amorphous oxide of Ga and Zn in the atomic ratio 5:1, O atom (neighbours Ga at 1.81 Å (which has 4 O), Ga at 1.93 Å (5 O), Zn at 1.97 Å (4 O); 2.85 Å from the defect) at an O vacancy (charge +2; the missing O was bonded to 2 Ga and 1 Zn; nearest metals Ga at 1.6 Å, Ga at 2.4 Å, Zn at 2.8 Å, Ga at 3.4 Å and Ga at 3.6 Å); LAK on r2SCAN geometries (remark: such values missed their lab check; a learned potential made the glass); quadrupole coupling C_Q of ¹⁷O: 5.97 MHz; field-gradient asymmetry η: 0.09
InP, N-Si pair (N_{P}–Si_{In}), charge +1, C3v symmetry, local vibrational mode: the highest of 6, mainly a stretch of Si-N; DFT-r2SCAN; harmonic wavenumber: 629 cm-1; harmonic wavenumber (64-site cell, one k-point): 635 cm-1; harmonic wavenumber (³⁰Si in place of ²⁸Si at the defect's Si): 623 cm-1; harmonic wavenumber (¹⁵N in place of ¹⁴N at the defect's N): 615 cm-1
amorphous In-Ga-Zn-O (In:Ga:Zn = 1:3:2), O atom (neighbours Ga at 1.82 Å (which has 4 O), Ga at 1.88 Å (4 O), In at 2.11 Å (5 O)), quenched, defect-free, sample ID 6, 1 eV broadening applied, energy calibrant: measured ZnO peak; LAK with a full core hole on r2SCAN geometries (remark: such values missed their lab check; a learned potential made the glass); onset of the O K-edge absorption (where the cross-section reaches 0.25 Mb): 532.31 eV; centroid of the O K-edge absorption (over 528 to 548 eV): 538.84 eV; peak energy of the O K-edge absorption (1st of 4 peaks): 534.3 eV; peak energy of the O K-edge absorption (2nd of 4 peaks): 537.7 eV; peak energy of the O K-edge absorption (3rd of 4 peaks): 540.7 eV; peak energy of the O K-edge absorption (4th of 4 peaks): 546.5 eV
amorphous oxide of Ga and Zn in the atomic ratio 2:1, O atom (bonded to 2 Ga and 1 Zn; 2.89 Å from the defect) at an O vacancy holding one H (charge +1; as H on metal; the missing O was bonded to 2 Ga and 2 Zn; nearest metals Ga at 2.2 Å, Zn at 2.4 Å, Ga at 2.4 Å, Zn at 2.6 Å and Ga at 3.5 Å); LAK on r2SCAN geometries (remark: such values missed their lab check; a learned potential made the glass); quadrupole coupling C_Q of ¹⁷O: 3.98 MHz
the reaction Hf(N(CH3)2)3Cp(g) + 13/2 SiH2I2(g) → HfSi(s) + SiI4(g) + 4 C2H4(g) + 9/2 SiI2(g) + 3 HCN(g) + 17/2 H2(g); rev-vdW-DF2 (remark: this method missed its lab check, putting depositions too far uphill); electronic reaction energy: 13.75 eV; reaction free energy with each gas at 1 bar (200 °C): 3.52 eV; reaction free energy with each gas at 1 bar (300 °C): 1.66 eV; reaction free energy with each gas at 1 bar (400 °C): -0.21 eV
amorphous-phase Ga2O3, Ga atom (bonded to 5 O at 1.86 to 2.05 Å), defect-free, melt-quenched sample 8; LAK on r2SCAN geometries (remark: such values missed their lab check; a learned potential made the glass; the sign means little, as η is near 1); quadrupole coupling C_Q of ⁷¹Ga: 9.4 MHz
AlF adsorbed on Al-terminated D023-ZrAl3(110); optB88-vdW//rev-vdW-DF2 (remark: the same calculation in rev-vdW-DF2 missed its lab check on binding energies); harmonic free energy of adsorption at 10 Pa (200 °C): -0.41 eV; harmonic free energy of adsorption at 10 Pa (300 °C): -0.19 eV; harmonic free energy of adsorption at 10 Pa (400 °C): 0.03 eV
loss of one H atom from adsorbed N2H4 to the Rh(111) surface, leaving NH2NH* and H*, at a fluorine precoverage of 11.9 atoms per nm², in-plane cell area 1.01 nm²; RPBE//rev-vdW-DF2 (remark: a lower path, on which other bonds change too, may exist); activation barrier from the adsorbed reactant: 2.51 eV; reverse activation barrier from the separately adsorbed products: 1.42 eV; energy of the transition state less that on the clean surface, both relative to the gas: 0.34 eV
F-doped amorphous In-Ga-O (one F_O, In:Ga = 1:1), oxygen position formerly bound to gallium (1.83 Å) and indium (2.09, 2.10 Å), electron chemical potential at the CBM, atomic references ½F2 and ½O2; HISS (remark: a learned potential made the glass; not checked against measurements; one site in one model; includes a lasting rearrangement of the glass); formation energy (charge +1): -0.60 eV
nitrided SiO2 on Si0.75Ge0.25(110) strained to Si, Si dangling bond (backed by two Si and one Ge) (charge -1; 0.3 Å into the Si0.75Ge0.25 from the interface; nearest its centre are Si at 0.0 Å, Si at 2.3 Å and Si at 2.4 Å) in a stack; PBEsol on HSE06 geometries (remark: atoms' shifts narrowly missed their lab check; one small model of the interface); initial-state O 1s binding-energy shift caused by the defect (one atom 3.6 Å from the defect's centre): -0.30 eV; initial-state Si 2p binding-energy shift caused by the defect (one atom 3.8 Å from the defect's centre): -0.37 eV; initial-state O 1s binding-energy shift caused by the defect (one atom 3.8 Å from the defect's centre): -0.39 eV; initial-state Si 2p binding-energy shift caused by the defect (mean over 2 atoms 3.9 Å from the defect's centre): -0.34 eV; initial-state O 1s binding-energy shift caused by the defect (mean over 2 atoms 4.0 Å from the defect's centre): -0.30 eV; initial-state Si 2p binding-energy shift caused by the defect (one atom 4.0 Å from the defect's centre): -0.37 eV
the transition state for diffusion of H into the ferromagnetic Co(0001) surface, the most weakly bound atom of an adsorbed layer of 14.7 H atoms/nm² (7 per cell), with the others left on the surface, between its most stable site up to 2.15 Å deep and that 2.15 to 4.3 Å deep; rev-vdW-DF2; vibrational frequency of H in the fixed host (lower of two modes across the path): 1506 cm⁻¹; vibrational frequency of H in the fixed host (higher of two modes across the path): 1699 cm⁻¹
surface reaction CH3CH2OH(ads) → CH2CH2OH(ads) + H(ads) on Cp-covered Ru(0001) (1.9 Cp nm⁻²), in-plane cell area 1.59 nm²; rev-vdW-DF2; C-H distance in the transition state (breaking bond): 1.52 Å; magnitude of the transition state's imaginary frequency (rigid slab): 964 cm-1; net Bader charge on the adsorbate in the transition state: -0.20 e; zero-point correction to the forward barrier: -0.16 eV
GaN(10-10) with all outermost Ga and N atoms singly capped by F and H respectively, etch step *Ga + *NH2 + HF(g) → *Ga-F + NH3(g) (HF turning NH2 into NH3; once the site has reacted with 1 HF), simulation cell of 0.99 nm²; r2SCAN+rVV10 (remark: the saddle covers only a later part of the step; charges from the smooth valence density); Bader charge of the reacting N atom at the transition state: -1.44 e; Bader charge of the reacting F atom at the transition state: -0.81 e; Bader charge of the reacting H atom at the transition state: 0.75 e
Sr,W-codoped polar orthorhombic HfO2 (Pca2₁) with 6.25% Sr and 6.25% W on the cation sites, zero stress, single Hf28Sr2W2O64 SQS, lowest-energy unconstrained switching path found, 32 f.u. reversed; DFT-PBEsol (remark: not checked against measurements; the saddle is unconfirmed); switching barrier: 20.4 meV per formula unit
V2AlC in P63/mmc, Re migration by the vacancy mechanism, on Al's site, paired with a vacancy of Al; DFT-r2SCAN (remark: this method missed its lab check); activation energy of diffusion at a fixed vacancy concentration: 1.52 eV
amorphous In-Ga-Zn-O (In:Ga:Zn = 3:1:1), Zn atom (bonded to 3 O; 3.54 Å from the defect) at an O vacancy (charge 0; the missing O was bonded to 2 In and 2 Zn; nearest metals Zn at 1.5 Å, In at 1.9 Å, In at 2.3 Å, Zn at 2.3 Å and Zn at 3.5 Å); DFT-r2SCAN (remark: not checked against measurements; a learned potential made the glass; it may ionize in a larger cell; with the core hole its sign may differ); initial-state Zn 1s binding-energy shift (relative to its element's mean in the defect-free film): 0.87 eV; initial-state Zn 1s binding-energy shift (relative to the same atom without the defect): 0.05 eV
gas-phase dissociative electron attachment e⁻ + Hdmamp → (CH3)2NCHC(CH3)2OH + H⁻, parent molecule: 1-dimethylamino-2-methyl-2-propanol; CCSD(T)//ωB97X-D3(BJ) (remark: not checked against measurements); thermochemical threshold energy at 0 K: 3.22 eV
aqueous cleavage of the Si-O bond of Si(OH)3-OC(O)CH3 (a cluster model of deposited SiO2) by water, extra explicit H2O: 3, medium: pure water, mechanism: associative; r2SCAN-D4/SMD//B3LYP-D4 (remark: this method missed its lab check; rough, as its top isn't a saddle); Gibbs energy barrier at 25 °C (largest rise from the reactants or any minimum reached first): 33.1 kJ/mol; log10 of the Eyring rate per bond in s⁻¹ (25 °C, in pure water): 7.0
the aqueous oxidation of the In-As bond of In(OH)2(H2O)-AsH2 (a cluster model of InAs) by H2O2 with H3O⁺, 3 further explicit waters, etchant at 1 mol/L, its parts already together, a second alternative to the lowest path found, multistep oxidation; ωB97M-V/C-PCM//B3LYP-D4 (remark: this method missed its lab check; probably too high, as this functional overestimates saddles with a long O-O bond; the metal has fewer neighbors than in many solids, so may react far more easily than its film; the metal may hold too few waters; ωB97M-V's barriers on metals are below measured ones); Gibbs energy barrier at 25 °C (largest rise from the reactants or any minimum reached first): 121.1 kJ/mol
h-BN in #194, antisite N on the B sublattice, at the measured lattice, charge +1, spin 1/2, about D3h symmetry, nucleus: B with 3 N at 1.45 Å, 3.63 Å from the atom with the most spin, mean of 6 alike; DD-PBE0 on HSE06 geometries; isotropic ¹¹B hyperfine coupling a: 0.02 MHz; axial ¹¹B hyperfine coupling b (A∥ = a + 2b): 0.41 MHz; quadrupole coupling eQVzz/h of ¹¹B: 3.73 MHz; net spin on the atom (in its Voronoi cell): 0.001 electrons
amorphous In-Ga-Zn-O (In:Ga:Zn = 3:2:1), In atom (with a share of the trapped electrons; neighbours O at 2.14, 2.19, 2.20 and 2.29 Å; nearest metal Ga at 2.58 Å; 1.57 Å from the defect) at an O vacancy (charge 0; the missing O was bonded to 1 In, 2 Ga and 1 Zn; nearest metals In at 1.6 Å, Ga at 1.6 Å, Ga at 2.7 Å, Zn at 3.1 Å and Ga at 3.2 Å); r2SCAN ΔSCF (remark: not checked against measurements; a learned potential made the glass; the structure isn't a minimum in HSE06); core-level In 3d binding-energy shift (relative to its element's mean in the defect-free film): -0.37 eV
transition state of the gas-phase addition Mo((CH3)3CN)2(N(CH3)2)2 + SiH4 → MoH(SiH3NC(CH3)3)((CH3)3CN)(N(CH3)2)2, on the singlet potential energy surface; ωB97X-D3(BJ); magnitude of the imaginary frequency: 167 cm-1; Mo-Si distance (additional bond between the two reactants): 2.84 Å; Mo-Si Mayer bond order (additional bond between the two reactants): 0.20; total Hirshfeld charge on the first reactant's atoms: 0.24 e
reaction Hf(NH2)CpCl3* → Hf(HCl)Cp(NH)Cl2* on Hf/N-terminated HfN(100); harmonic transition-state theory on r2SCAN+rVV10//rev-vdW-DF2 (remark: the same calculation in rev-vdW-DF2 missed its lab check on barriers; an adsorbate's ring lies on the surface, and has nearly left its metal; the path's real top is probably higher; probably too high; only an estimate, as no saddle converged); log10 of the backward rate constant in s⁻¹ (300 °C): 4.0
amorphous In-Ga-Zn oxide (In:Ga:Zn = 2:1:3), O atom (bonded to 1 In, 2 Ga and 1 Zn; 3.53 Å from the defect) at an O vacancy (charge 0; the missing O was bonded to 1 In, 1 Ga and 2 Zn; nearest metals Zn at 1.6 Å, Zn at 1.6 Å, In at 2.0 Å, Ga at 2.3 Å and Zn at 3.3 Å); DFT-r2SCAN (remark: not checked against measurements; a learned potential made the glass; with the core hole its sign may differ); initial-state O 1s binding-energy shift (relative to its element's mean in the defect-free film): 0.82 eV; initial-state O 1s binding-energy shift (relative to the same atom without the defect): 0.15 eV
aqueous Hf(OH)2F-OHf(OH)3 + H2O2 reaction (Hf–O cleaved, etchant O–O bond preserved, HfO2 cluster model), pathway with the entering group first bound to the metal, at 1 M etchant with 3 more explicit waters; ωB97M-V/C-PCM//B3LYP-D4 (remark: this method missed its lab check; the metal has fewer neighbors than in many solids, so may react far more easily than its film; the metal may hold too few waters; ωB97M-V's barriers on metals are below measured ones; forms with a further bridge, which can be much lower, were left out); log10 of the Eyring rate per bond in s⁻¹ (25 °C, 1 mol/L of etchant): -0.4
one Re atom on free-standing monolayer 1H-MoTe2 with one Te vacancy in the upper face, at the transition state for passing through; r2SCAN+rVV10 (remark: the top is a crossing of two electronic states); deformation energy of the sheet: 0.29 eV
gas-phase ligand exchange SiCl(CH3)3 + SiCl(CH3)3 → SiCl2(CH3)2 + Si(CH3)4; ωB97M-V//ωB97X-D3(BJ); Eckart tunneling factor at the highest transition state (100 °C): 1; Eckart tunneling factor at the highest transition state (200 °C): 1; Eckart tunneling factor at the highest transition state (300 °C): 1; Eckart tunneling factor at the highest transition state (400 °C): 1
amorphous oxide of In and Ga in the atomic ratio 1:5, Ga atom (neighbours O at 1.78, 1.91 and 1.92 Å; H at 1.59 Å; nearest metal Ga at 2.97 Å; 1.59 Å from the defect) at an O vacancy holding one H (charge +1; as H on metal; the missing O was bonded to 4 Ga; nearest metals Ga at 1.9 Å, Ga at 2.2 Å, Ga at 2.3 Å, Ga at 2.5 Å and Ga at 3.3 Å); HSE06 on r2SCAN geometries (remark: such values missed their lab check; a learned potential made the glass); quadrupole coupling C_Q of ⁷¹Ga: 30.5 MHz; field-gradient asymmetry η: 0.74
the reaction SiH3Cl* → SiH3* + Cl* on Si-terminated tetragonal MoSi2(112) precovered with 16.9 F per nm², 1.24 nm² cell; RPBE//rev-vdW-DF2 (remark: the surface itself rearranges; the layer rearranges into a higher form than its reference, and a lower one may exist; the layer has a lower arrangement that the search missed; may include a further rebuilding of the surface); reverse activation barrier from the separately adsorbed products: 1.53 eV
amorphous In-Ga-Zn oxide (In:Ga:Zn = 5:1:3), O atom (neighbours Zn at 1.90 Å (which has 4 O), In at 2.07 Å (5 O), In at 2.11 Å (5 O); 2.89 Å from the defect) at an O vacancy (charge +2; the missing O was bonded to 3 In and 1 Zn; nearest metals Zn at 2.1 Å, In at 2.5 Å, In at 2.6 Å, In at 2.8 Å and Zn at 3.1 Å); HSE06 ΔSCF on r2SCAN geometries (remark: not checked against measurements; a learned potential made the glass; includes a lasting rearrangement of the glass; without the cell's charged background, about 0.2 eV higher per unit of positive charge); core-level O 1s binding-energy shift (relative to its element's mean in the defect-free film): -0.78 eV
Ir in #225, vacancy-mediated Be diffusion, occupying the Ir lattice site, associated with a missing Ir atom; DFT-r2SCAN (remark: not checked against measurements); migration barrier (in all three dimensions): 1.78 eV; top of the highest hop in which the guest moves (above the lowest guest-vacancy pair): 0.21 eV; solute-vacancy binding energy (positive if they attract): -0.06 eV
InGaZnO4 (amorphous, low density, 5.24 g/cm³), Ga atom (bonded to 4 O; 2.87 Å from the defect) at interstitial H (charge +1; as a hydroxyl; nearest metals Ga at 2.4 Å, In at 2.6 Å, Zn at 2.7 Å, Ga at 2.9 Å and Zn at 3.4 Å); LAK on r2SCAN geometries (remark: such values missed their lab check; a learned potential made the glass); quadrupole coupling C_Q of ⁷¹Ga: -18.7 MHz